Calculated properties

Task: estimate the transition-state theory on optB88-vdW//r2SCAN+rVV10 result for the reaction OctSH → C8H17S* + H* (by S-H scission, with the H going to the surface's N; OctSH = 1-octanethiol) on clean (100)-oriented TiN surface (1.78 nm² cell, gas at 10 Pa) (remark: r2SCAN+rVV10 missed its lab check on sticking probabilities).
Answer: log10 of the rate constant of the reaction from the adsorbed state in s⁻¹ (250 °C) 10.2

Q: What does r2SCAN + a Boltzmann size-effect model give for rock-salt LuS (averaged over orientations, single crystal with fully diffuse surfaces) (remark: not checked against measurements; its bulk resistivity comes from a calculation that missed its lab check; the phonons aren't converged)?
A: The thin-film resistivity at 295 K (5 nm thick) is 35.3 μΩ cm, the thin-film resistivity at 295 K (10 nm thick) is 30.4 μΩ cm, the thin-film resistivity at 295 K (20 nm thick) is 28.2 μΩ cm and the thin-film resistivity at 295 K (50 nm thick) is 27.0 μΩ cm.

Task: estimate the scalar-relativistic r2SCAN result for an isolated neutral Mn–Ir atom pair (lowest electronic state found, spin-unrestricted).
Answer: net number of unpaired spins (0.7 Å apart) 4, net number of unpaired spins (0.8 Å apart) 4, net number of unpaired spins (0.9 Å apart) 4, net number of unpaired spins (1 Å apart) 4, net number of unpaired spins (1.1 Å apart) 4 and net number of unpaired spins (1.2 Å apart) 2

Q: What does r2SCAN+rVV10//rev-vdW-DF2 give for cyclo[CH(CH2CH3)CH2CH2CH2CH2] adsorbate on the Ni-terminated δ-Ni2Si(100) facet (axes b < a < c) (remark: the same calculation in rev-vdW-DF2 missed its lab check)?
A: The adsorption energy (negative if bound) is -1.04 eV and the formation energy (against CH4(g) and H2(g)) is 4.23 eV.

Task: estimate the r2SCAN+rVV10 result for the reaction O-H* + Hf(NMe2)4 → O-Hf(NMe2)3* + HNMe2 (Hf(NMe2)4 = tetrakis(dimethylamido)hafnium) at a full inhibitor layer of (dimethylamino)trimethylsilane (bound by SiMe3(NMe2) + H* → SiC3H9* + C2H7N; 3.4 per nm²), less one molecule per cell, on OH-terminated amorphous InGaZnO4 (6.9 OH nm⁻²) (1.16 nm² cell) (remark: not checked against measurements; one patch of a glass that a learned potential made; the slab has a lower form).
Answer: transition-state energy (relative to the separated reactants) 0.18 eV, activation barrier (from the adsorbed state) 0.98 eV, shift of the transition-state energy by the inhibitor (inhibited less uninhibited surface, each at its best site) 2.16 eV, reaction energy (from the separated reactants to the adsorbed products) -0.54 eV and reaction energy (from the separated reactants to the separated products) -0.52 eV

Task: estimate the r2SCAN+rVV10 result for rutile-phase TiO2 with 1 substitutional Ge on the Ti sublattice per 8-formula-unit supercell ((110) film clamped to the lattice of MoO2, space group Cm, the ideal rutile cell's axes a ≤ b) (remark: not checked against measurements; for one orientation of the dopants).
Answer: lattice constant a 4.730 Å, lattice constant b 4.730 Å, lattice constant c 2.781 Å, volume per formula unit 31.06 Å³ and largest deviation of a cell angle from 90° 2.7 degrees

Task: estimate the HSE06 ΔSCF on r2SCAN geometries result for an O atom (of a hydroxyl; neighbours Zn at 2.04 Å (which has 4 O), In at 2.17 Å (5 O), In at 2.25 Å (6 O); H at 1.006 Å; 1.01 Å from the defect) at interstitial H (charge -1; as a hydroxyl; nearest metals Zn at 2.7 Å, In at 2.8 Å, In at 2.8 Å, In at 2.8 Å and Zn at 2.9 Å) in a-InGaZnO (In:Ga:Zn = 5:1:3) (remark: a learned potential made the glass; it may ionize in a larger cell; metals trap two of the electrons, and in HSE06 such forms are almost never as stable as charge +1; includes a lasting rearrangement of the glass; without the cell's charged background, about 0.2 eV higher per unit of positive charge).
Answer: core-level O 1s binding-energy shift (relative to its element's mean in the defect-free film) 1.14 eV

Q: What does PBEsol ΔSCF on r2SCAN+rVV10 geometries give for an N atom (in NH2; bonded to 2 H, and to 2 Mo of the surface) of the adsorbed product of the step NH3 → NH2* + H* (NH3 dissociates at a bond to H) on Mo(110), with half a layer of O in threefold hollows (2×1) (coverage 0.89 per nm²) (remark: not checked against measurements; the product may have lower forms)?
A: The core-level N 1s binding-energy shift (relative to N bonded to 3 H in gaseous NH3, after adding the adsorbate-free surface's work function) is -2.23 eV.

Task: estimate the transition-state theory on r2SCAN+rVV10 result for the reaction SiCl4(g) → SiCl3* + Cl* (dissociative adsorption) at two neighbouring atoms of a step's edge (bare Si and bare Si) on H-covered Si(001)-(2×1) with unrebonded SB step edges, apart from the reacting sites (4.73 nm² cell) (remark: this method missed its lab check on barriers; a spin crossing wasn't calculated).
Answer: log10 of the rate of crossing the barrier in s⁻¹ (from the gas at 1 Torr, per free site, 400 °C) -3.1, log10 of the rate of crossing the barrier in s⁻¹ (from the gas at 1 Torr, per free site, 600 °C) -1.9, log10 of the rate of crossing the barrier in s⁻¹ (from the gas at 1 Torr, per free site, 800 °C) -1.1, log10 of the rate of crossing the barrier in s⁻¹ (from the gas at 1 Torr, per free site, 1000 °C) -0.5, log10 of the rate constant of crossing the barrier in s⁻¹ (from the adsorbed state, 400 °C) 5.3 and log10 of the rate constant of crossing the barrier in s⁻¹ (from the adsorbed state, 600 °C) 6.9

Task: estimate the PBE0-D3(BJ)/SMD//B3LYP-D4 result for the aqueous cleavage of the Si-C bond of SiF3-CH3 (a cluster model of a low-k organosilicate) by F⁻ (4 further explicit waters, etchant at 1 mol/L, associative path) (remark: this method missed its lab check; no saddle was found, so a constrained structure stands in for it; in ωB97M-V/SMD it lies below a neighboring minimum, so is no barrier from that side).
Answer: Gibbs energy of the first transition state relative to the separated reactants (Si-F forms, 25 °C) 31.1 kJ/mol

Q: What does HSE06-D3(BJ)//r2SCAN+rVV10 give for the reaction O-SiMe2(NMe2)* + iPrOH → O-SiMe2(OiPr)* + HNMe2 (co-reactant's ligand exchange; following O-H* + SiMe2(NMe2)2 → O-SiMe2(NMe2)* + HNMe2; the grafted Si is bonded to one O of the surface) on OH-terminated α-cristobalite SiO2(101), 4.9 single SiOH/nm² (1.63 nm² cell) (remark: r2SCAN+rVV10 missed its lab check on barriers; a higher saddle may lie on the way)?
A: The activation barrier (from the adsorbed state) is 1.56 eV, the transition-state energy (relative to the separated reactants) is 0.61 eV and the reverse barrier (from the adsorbed products) is 1.40 eV.

Q: What does r2SCAN+rVV10 give for a free-standing (110) film of 8 cation layers cut from monoclinic (P21/c) HfO2 (at +1.5% biaxial strain, bare) (remark: the same calculation in HSE06 missed its lab check; the k-mesh can miss a band edge)?
A: The ionisation energy (from the bulk band edge, mean of both faces) is 6.14 eV.

Task: estimate the LDA result for rutile TiO2 with 1 Ti replaced by Al and 1 by Ta in a supercell of 8 formula units (lowest arrangement found, (110) film clamped to the lattice of RuO2, space group Cm, the ideal rutile cell's axes a ≤ b) (remark: the same calculation in PBEsol on the r2SCAN+rVV10 structure missed its lab check; for one orientation of the dopants).
Answer: optical permittivity along a 6.64, optical permittivity along b 6.64 and optical permittivity along c 7.42

Q: What does optB88-vdW//rev-vdW-DF2 give for the reaction PH* → H* + P* on Al/Ni-terminated NiAl(110) (remark: not checked against measurements)?
A: The reaction energy (each species adsorbed separately) is -0.14 eV.

Task: estimate the a mean-field microkinetic model on rev-vdW-DF2 (worse than guessing on published processes) result for thermal ALD of CoSi2 on Si-terminated CoSi2(111) from Co(EtCp)2, then SiHCl3, then H2 (doses: 10 Pa for 2 s then 100 Pa for 10 s then 100 Pa for 10 s, with 5 s purges) (remark: this model missed its lab check; growth from the precursor alone may be false; the model has no sink for the precursor's carbon, so any that stays limits growth; some by-products' volatility is assumed; self-limited growth, off the film's composition, with solid C favoured).
Answer: net Co growth per cycle (400 °C) 0.86 atoms/nm² and net Si growth per cycle (400 °C) 0.86 atoms/nm²

Task: estimate the optB88-vdW//rev-vdW-DF2 result for CCHCHCHCC(ads) → CCHCHCHC(ads) + C(ads) on Ir(111) (remark: the same calculation in rev-vdW-DF2 missed its lab check).
Answer: activation barrier from the adsorbed reactant 1.00 eV

Task: estimate the ωB97M-V//ωB97X-D3(BJ) result for the gas-phase dissociation PbMe⁻ → Pb + CH3⁻ (remark: not checked against measurements; an atom's spin-orbit lowering may be too small).
Answer: dissociation energy at 0 K 2.14 eV

Task: estimate the r²SCAN result for an O atom (bonded to 3 In and 1 Ga at 1.97 to 2.26 Å) in a-InGaZnO (In:Ga:Zn = 10:1:1) (defect-free, quenched sample 3) (remark: such values missed their lab check; a learned potential made the glass).
Answer: quadrupole coupling C_Q of ¹⁷O 1.58 MHz and field-gradient asymmetry η 0.89

Q: What does RPBE//PBE0-D3(BJ) give for the gas-phase reaction Cu(dmap)2 → Cu(CH3N(CH3)CH2CHO)(dmap) + CH3 (dmap: 1-dimethylamino-2-propoxide) (remark: not checked against measurements; a species has a lower, rearranged form)?
A: The reaction enthalpy at 298 K is 212.2 kJ/mol.

Task: estimate the HSE06-D3(BJ)//r2SCAN+rVV10 result for the etch step (*N)2(*NH)Si(OH) + HF(g) → (*N)(*NH)SiF(OH) + *NH (HF breaking the Si-N back bond (to *N)) on β-Si3N4(0001) with 6.0 OH and 6.0 NH per nm² (1.50 nm² cell) (remark: one edge is a state of the slab's back; the surface is metastable, as it has a lower form).
Answer: calculated gap of the thin slab with its surface states (before the step) 5.02 eV, highest occupied level of the slab (before the step, relative to vacuum) -7.26 eV, lowest unoccupied level of the slab (before the step, relative to vacuum) -2.24 eV and calculated gap of the thin slab with its surface states (with the products adsorbed) 5.05 eV

Task: estimate the ωB97M-V//ωB97X-D3(BJ) result for the gas-phase dissociation FeCp(CO)2⁺ → FeCp(CO) + CO⁺ (remark: not checked against measurements).
Answer: dissociation energy at 0 K 8.56 eV

Task: estimate the LAK + Boltzmann transport with a constant mean free path result for LuB2C2 [P4/mbm] (r2SCAN structure) (remark: the same calculation in r2SCAN missed its lab check).
Answer: ordinary weak-field Hall coefficient at 295 K (negative if electron-like) (field along a) -3.28 ×10⁻¹⁰ m³/C, ordinary weak-field Hall coefficient at 295 K (negative if electron-like) (field along c) -1.49 ×10⁻¹⁰ m³/C and ordinary weak-field Hall coefficient at 295 K (negative if electron-like) (averaged over directions) -2.68 ×10⁻¹⁰ m³/C

Q: What does B3LYP-D4/C-PCM give for the second saddle point along the reaction path for Si–O bond rupture by H2SO4 in water-solvated Si(OSiH3)F2-OSiH3 (cluster model for SiO2) (3 further explicit waters, etchant at 1 mol/L, its parts already together, associative path; at this point: H transfer)?
A: The Si-O distance (bond to the leaving group) is 1.789 Å and the magnitude of the imaginary frequency is 461 cm-1.

Task: estimate the HSE result for H_i defect in amorphous In-Ga-Zn oxide, cation ratio In:Ga:Zn = 5:1:6 (162-atom sample no. 3, Fermi level at the conduction band minimum, against ½H2) (remark: a learned potential made the glass; not checked against measurements; includes a lasting rearrangement of the glass).
Answer: formation energy at the most stable site (charge -1, as a hydroxyl beside two trapped electrons) 0.06 eV

Q: What does GGA-PBEsol give for the band of the bend of SiH bonded to two Cl and Si (the higher in wavenumber of 2 such; one mode per cell) at the reacting site after the step SiH2Cl2(g) → SiHCl2* + H* (at the two atoms of one dimer (bare Si and bare Si)) on clean Si0.75Ge0.25(001)-2×1 (2.4 nm² cell) (remark: not checked against measurements; the product may have lower forms; rough, from few k-points)?
A: The infrared intensity (per cell, summed over both in-plane directions) is 52 km/mol.

Q: What does r²SCAN give for an O monovacancy in sinoite (Si2N2O) (net spin 0 μB at charge 0 and 1 μB at charge -1) (remark: such values missed their lab check)?
A: The relaxation energy (charge 0, from the geometry of charge -1) is 1.04 eV, the Huang Rhys factor (charge 0, from the geometry of charge -1) is 16, the effective phonon energy (charge 0, along the 0/-1 configuration coordinate) is 58 meV, the relaxation energy (charge -1, from the geometry of charge 0) is 0.92 eV, the Huang Rhys factor (charge -1, from the geometry of charge 0) is 14 and the effective phonon energy (charge -1, along the 0/-1 configuration coordinate) is 58 meV.

Task: estimate the PBE0-D4//rev-vdW-DF2 result for crystalline Mo(C6H6)(CO)3 (molecular crystal, space group P21/m, 2 formula units per primitive cell) (remark: the same calculation in rev-vdW-DF2 missed its lab check on differences between like compounds).
Answer: static sublimation energy (no vibrations) 105.1 kJ/mol, sublimation enthalpy at 298 K 98.0 kJ/mol and D4 dispersion part of the static sublimation energy 84.8 kJ/mol

Task: estimate the LAK + Boltzmann transport with a constant mean free path result for Hf2Ag [I4/mmm] (r2SCAN structure) (remark: not checked against measurements).
Answer: transverse orbital magnetoresistance Δρ/ρ (averaged over three axes, with field times mean free path at 100 T nm) 0.41 %, transverse orbital magnetoresistance Δρ/ρ (averaged over three axes, with field times mean free path at 1000 T nm) 20 %, longitudinal orbital magnetoresistance Δρ/ρ (averaged over three axes, with field times mean free path at 100 T nm) 0.41 % and longitudinal orbital magnetoresistance Δρ/ρ (averaged over three axes, with field times mean free path at 1000 T nm) 16 %

Task: estimate the r²SCAN result for a C interstitial defect in ZrSi2 [Cmcm].
Answer: relaxation volume (216-site supercell) 12.4 Å³, distance from the defect atom to the nearest Si atom 1.86 Å and Bader charge of the C defect atom -2.66 e

Task: estimate the HSE06 on r2SCAN geometries result for an In atom (bonded to 5 O; 3.32 Å from the defect) at interstitial H (charge +1; as a hydroxyl; nearest metals Zn at 2.5 Å, Zn at 2.5 Å, Zn at 2.6 Å, Zn at 2.6 Å and Zn at 2.6 Å) in amorphous ternary oxide containing indium and zinc in a mole ratio of 1 to 3 (remark: such values missed their lab check, which had only other elements; a learned potential made the glass; includes a lasting rearrangement of the glass).
Answer: quadrupole coupling C_Q of ¹¹⁵In 82 MHz

Task: estimate the ωB97M-V/C-PCM//B3LYP-D4 result for the aqueous cleavage of the Si-Si bond of Si(OH)3-SiH3 (a cluster model of silicon) by water (2 further explicit waters, in pure water, associative path) (remark: this method missed its lab check).
Answer: Gibbs energy barrier at 25 °C (largest rise from the reactants or any minimum reached first) 102.8 kJ/mol and log10 of the Eyring rate per bond in s⁻¹ (25 °C, in pure water) -5.2

Task: estimate the B3LYP-D4/C-PCM result for the transition state in the aqueous cleavage of the Si-H bond of Si(BH3⁻)(SiH3)(OH)-H (a cluster model of silicon with boron) by water (3 further explicit waters, in pure water, direct path with no adduct; at this point: Si-O forms, Si-H breaks and 3 H transfers).
Answer: Si-H distance (bond to the leaving group) 2.051 Å, magnitude of the imaginary frequency 400 cm-1, Si-O distance (forming bond) 1.758 Å and angle between the forming bond and the bond to the leaving group 81 degrees